DFT results

Compound & Symmetry & Theory & Average volume per atom [Å³ per atom] \\
\hline
Hf$_2$Mo$_2$N & P4/mmm, no. 123 & DFT (r2SCAN) & 15 \\
AgAsSe$_3$ & P2$_1$, no. 4 & r²SCAN+rVV10 & 27 \\
K$_3$SrF$_5$ & Cmcm, no. 63 & DFT (r2SCAN) & 19 \\
SrFe6Sb & P4/nmm & DFT (r2SCAN) & 18 \\
LaMnFeCrN$_4$ & Pmm2, no. 25 & r²SCAN+rVV10 & 11 \\
Al$_3$Si$_4$Sb$_3$ & C2, no. 5 & r²SCAN+rVV10 & 25 \\
Zr$_4$PtSi$_4$ & P2$_1$/c, no. 14 & DFT (r2SCAN) & 18 \\
Ru$_2$VO$_6$ & Pc, no. 7 & r²SCAN+U & 10 \\
Cu$_2$AsF & P2$_1$, no. 4 & r²SCAN+rVV10 & 14 \\
V$_3$Mn$_2$C$_2$ & I4/mmm, no. 139 & DFT (r2SCAN) & 11 \\
TiIrO$_4$ & Pc, no. 7 & DFT (r2SCAN) & 11 \\
YIrB & P212121 & DFT (r2SCAN) & 16 \\